DFT results

amorphous HfO2 with 6.7 OH per nm², inhibitor layer of aniline (bound by aniline + OH* → C6H6N* + H2O), 1.19 nm² cell
functional: optB88-vdW//r2SCAN+rVV10
remark: r2SCAN+rVV10 missed its lab check on layers' densities and losses; one patch of a glass that a learned potential made; the full layer is unfavourable at 200 °C and 100 Pa
full-layer coverage, until sites run out or further molecules gain over 0.6 eV less than the first: 4.2 molecules per nm²